Computed values

Formula & System & Theory & Remark & Result \\
\hline
free-standing HfO$_2$ slab (parent phase: tetragonal P42/nmc, orientation: (100), cation layers: 8) & reference cell for hkl: 3.6 × 3.6 × 5.2 Å, adsorbate loading per face: 3 HCl per 37 Å² & r²SCAN+rVV10 & not checked against measurements & effective coordination number in cation layer 1 (counted from the surface, mean of both faces) 6.4; effective coordination number in cation layer 2 (counted from the surface, mean of both faces) 7.1; effective coordination number in cation layer 3 (counted from the surface, mean of both faces) 6.8; effective coordination number in cation layer 4 (counted from the surface, mean of both faces) 6.8 \\
free-standing (011) slab of nonpolar orthorhombic (Pbcn) ZrO$_2$ with 7 cation layers & bare slab, Miller indices for a 5.0 × 5.6 × 5.2 Å cell & r²SCAN+rVV10 & not checked against measurements; the Pbcn crystal isn't quite a minimum; the film left that phase as it relaxed, and what it became depends on the search & effective coordination number in cation layer 1 (counted from the surface, mean of both faces) 4.7; effective coordination number in cation layer 2 (counted from the surface, mean of both faces) 5.6; effective coordination number in cation layer 3 (counted from the surface, mean of both faces) 6.2; effective coordination number in cation layer 4 (counted from the surface, mean of both faces) 6.1 \\
free-standing (100) slab of antipolar orthorhombic (Pbca) Hf$_{0.5}$Zr$_{0.5}$O$_2$ with 6 cation layers & indexed on a 10.0 × 5.2 × 5.1 Å cell, Hf and Zr in alternate planes, in-plane lattice relaxed, with areas as cut, bare & r²SCAN+rVV10 & not checked against measurements & effective coordination number in cation layer 1 (counted from the surface, mean of both faces) 5.4; effective coordination number in cation layer 2 (counted from the surface, mean of both faces) 6.8; effective coordination number in cation layer 3 (counted from the surface, mean of both faces) 6.9 \\